First-principles data

PBEsol run on ZnTeO4 [P2/c] finished: hole effective mass (harmonic mean over directions) = 1.443 m₀
PBEsol run on monoclinic ordered CdS0.1Se0.9 [Cm, #8], +3% shear strain between [010] and [100] finished: hole effective mass (harmonic mean over directions) = 0.150 m₀, E_strain = 1.423 meV/atom, tangential stress = 0.548 GPa
r2SCAN run on rhombohedral NbLi7O6 [R3, #146], +2% biaxial strain in the (0001) plane finished: hole effective mass (harmonic mean over directions) = 1.257 m₀
PBE run on monoclinic GaIn5P6 [Pm, #6] finished: hole effective mass (harmonic mean over directions) = 0.161 m₀
PBE run on orthorhombic ordered GeZr0.5Hf0.5O3 [Pmm2, #25] (remark: doubtful) finished: hole effective mass (harmonic mean over directions) = 0.729 m₀
GFN1-xTB (tight binding) run on GeSi5N8 [Pm] finished: hole effective mass (harmonic mean over directions) = 1.848 m₀
PW91 run on orthorhombic ordered Sn0.5Ge0.5N [Ima2, #46], +1% biaxial strain in the (001) plane finished: hole effective mass (harmonic mean over directions) = 0.627 m₀, E_strain = 1.915 meV/atom, average in-plane normal stress (+ tensile, − compressive) = 2.010 GPa
PBEsol run on monoclinic ordered Al0.625In0.125Ga0.25Sb0.25As0.75 [Pm, #6], -2% uniaxial strain along [010] finished: hole effective mass (harmonic mean over directions) = 0.276 m₀, E_strain = 3.081 meV/atom, uniaxial stress σ (positive in tension) = -1.945 GPa
PBE run on tetragonal Sn2PbBaO6 [P4/nbm, #125] finished: hole effective mass (harmonic mean over directions) = 0.962 m₀, total energy with respect to the I-42m-ordered phase = 5.195 meV/atom
PBE run on Al7As4Sb3 [R3m] finished: hole effective mass (harmonic mean over directions) = 0.247 m₀
r2SCAN run on monoclinic ordered PbS0.25Se0.5Te0.25 [Pm, #6] (remark: doubtful) finished: hole effective mass (harmonic mean over directions) = 0.232 m₀
mBJ run on rhombohedral ordered InGa0.5Al0.5O3 [R3, #146], -1% uniaxial strain along [0001] finished: hole effective mass (harmonic mean over directions) = 2.157 m₀
MS2 run on Sr2BiNbO6 [Pmm2], on the lattice of Ba2BiNbO6 (remark: doubtful) finished: hole effective mass (harmonic mean over directions) = 1.032 m₀
PBEsol run on BaCaTi2O6 [P4/mmm], +1% uniaxial strain along [110], other dimensions held (remark: doubtful) finished: hole effective mass (harmonic mean over directions) = 1.176 m₀
PBEsol run on rhombohedral Fe2BiAlO6 [R3, #146], +3% uniaxial strain along [0001], other dimensions held finished: hole effective mass (harmonic mean over directions) = 1.641 m₀, maximum site-projected spin moment = 3.674 μB, E_strain = 5.536 meV/atom, uniaxial stress σ (positive in tension) = 5.742 GPa
LDA run on monoclinic GaIn3Sc2N6 [Cm, #8], +1.2% biaxial strain in the (001) plane (remark: doubtful) finished: hole effective mass (harmonic mean over directions) = 0.732 m₀
optB88-vdW run on rhombohedral Ti3Lu4O12 [R-3, #148] finished: hole effective mass (harmonic mean over directions) = 0.939 m₀
GFN1-xTB (tight binding) run on W3MoSe8 [P-6m2], at 2 GPa finished: hole effective mass (harmonic mean over directions) = 0.699 m₀
PBE run on tetragonal ordered ZrGe0.5Si0.5O4 [I-4, #82], -3.6% uniaxial strain along [001] (remark: doubtful) finished: hole effective mass (harmonic mean over directions) = 2.400 m₀
PBEsol run on orthorhombic zinc germanium nitride [Pna2_1, #33], +1.5% biaxial strain in the (001) plane finished: hole effective mass (harmonic mean over directions) = 0.416 m₀, E_strain = 5.678 meV/atom, average in-plane normal stress (+ tensile, − compressive) = 5.647 GPa
PBEsol run on monoclinic Al6AsSb5 [Cm, #8] finished: hole effective mass (harmonic mean over directions) = 0.185 m₀
r2SCAN run on GeWO5 [I4mm] (remark: doubtful) finished: hole effective mass (harmonic mean over directions) = 1.414 m₀
LAK run on Al2B4N3As3 [Amm2] finished: hole effective mass (harmonic mean over directions) = 0.589 m₀
r²SCAN+rVV10 run on monoclinic ordered SnS0.5Te0.25Se0.25 [Pm, #6] finished: hole effective mass (harmonic mean over directions) = 0.379 m₀
r2SCAN run on monoclinic MnCl2 (manganese chloride) [C2/m, #12] (remark: doubtful) finished: hole effective mass (harmonic mean over directions) = 1.827 m₀
SCAN run on hexagonal ordered ScIn0.5Al0.5O3 [P-6m2, #187] finished: hole effective mass (harmonic mean over directions) = 1.409 m₀
r2SCAN run on KSbS2 [C2/c], +1.12% shear strain between [001] and [010] finished: hole effective mass (harmonic mean over directions) = 0.893 m₀, E_strain = 0.064 meV/atom, tangential stress = 0.061 GPa
PBEsol run on trigonal AlIn2P3 [P3m1, #156] finished: hole effective mass (harmonic mean over directions) = 0.205 m₀, shear modulus (VRH average) = 35.76 GPa, Hill-averaged Young's modulus = 92.11 GPa, c11 = 127.0 GPa, c12 = 48.54 GPa
PBE run on monoclinic ordered Ga0.5Al0.5P0.5Sb0.5 [Cm, #8], on the lattice of GaAlAsSb (remark: doubtful: the gap is so narrow that the bands may be inverted) finished: hole effective mass (harmonic mean over directions) = 0.241 m₀
PBEsol run on monoclinic Sc2GeSiO7 [Cm, #8], on the lattice of In2GeSiO7 (remark: doubtful) finished: hole effective mass (harmonic mean over directions) = 2.843 m₀
PBEsol run on orthorhombic Y2NBr3 [Ibam, #72] finished: hole effective mass (harmonic mean over directions) = 0.600 m₀
revPBE run on LaYGa2O6 [P4/mmm] finished: hole effective mass (harmonic mean over directions) = 0.859 m₀